First-principles data

Ni8In4Co in #12 by MACE-MPA-0 (machine-learned potential) → arithmetic mean of the Voigt and Reuss shear moduli 44.10 GPa, VRH-averaged elastic modulus E 119.4 GPa, VRH Poisson's ratio 0.354, polycrystalline longitudinal elastic wave velocity vl 4.603 km s⁻¹, polycrystalline transverse sound velocity 2.190 km s⁻¹, θD from elastic constants 306.4 K
WV2Ge2Si4 in C2/m by PET-MAD-S 1.6 (machine-learned potential) → arithmetic mean of the Voigt and Reuss shear moduli 149.7 GPa, VRH-averaged elastic modulus E 349.4 GPa, VRH Poisson's ratio 0.167, polycrystalline longitudinal elastic wave velocity vl 7.058 km s⁻¹, polycrystalline transverse sound velocity 4.462 km s⁻¹, θD from elastic constants 616.4 K
ordered Ir2Si0.5Ge0.5 in #31, at the lattice parameters of Co4SiGe by SevenNet-0 (machine-learned potential) → arithmetic mean of the Voigt and Reuss shear moduli 145.3 GPa, VRH-averaged elastic modulus E 401.8 GPa, VRH Poisson's ratio 0.383, polycrystalline longitudinal elastic wave velocity vl 5.969 km s⁻¹, polycrystalline transverse sound velocity 2.602 km s⁻¹, θD from elastic constants 390.8 K
YGaN2 in #164 by MACE-MPA-0+D3(BJ) (machine-learned potential) → arithmetic mean of the Voigt and Reuss shear moduli 52.76 GPa, VRH-averaged elastic modulus E 137.1 GPa, C11 163.8 GPa, C12 103.5 GPa, C13 65.72 GPa, C33 226.4 GPa
CuSrF4 in #88 by SevenNet-l3i5 (machine-learned potential) → arithmetic mean of the Voigt and Reuss shear moduli 20.72 GPa, VRH-averaged elastic modulus E 55.63 GPa, C11 109.6 GPa, C12 78.04 GPa, C13 42.66 GPa, C33 52.82 GPa
InNi6Mn in #123 by SevenNet-l3i5 (machine-learned potential) → arithmetic mean of the Voigt and Reuss shear moduli 58.16 GPa, VRH-averaged elastic modulus E 155.0 GPa, C11 212.2 GPa, C12 99.72 GPa, C13 139.1 GPa, C33 220.7 GPa
ordered Sc0.2In0.6Al0.2N in #160 by SevenNet-0 (machine-learned potential) → arithmetic mean of the Voigt and Reuss shear moduli 51.26 GPa, VRH-averaged elastic modulus E 136.0 GPa, C11 210.2 GPa, C12 92.25 GPa, C13 80.46 GPa, C33 249.1 GPa
NbTaCo3Ir in R3m by MACE-MPA-0 (machine-learned potential) → arithmetic mean of the Voigt and Reuss shear moduli 97.51 GPa, VRH-averaged elastic modulus E 261.3 GPa, C11 411.8 GPa, C12 207.4 GPa, C13 206.6 GPa, C33 385.7 GPa